DFT results

The Sr_Al defect in wurtzite aluminium nitride [P6₃mc] (charge 0, spin 1/2, about Cs symmetry, nucleus: N with 4 Al at 1.85 to 1.90 Å, 2.73 Å from the atom with the most spin, mean of 2 alike) was studied in PBEsol on HSE06 geometries, where its isotropic hyperfine parameter A_iso of ¹⁴N equals 2.17 MHz, its nitrogen-14 anisotropic hyperfine parameter (A∥ − a)/2 equals 3.22 MHz, its ¹⁴N nuclear quadrupole coupling constant equals -0.14 MHz and its atomic spin population (Voronoi partitioning) equals 0.059 electrons.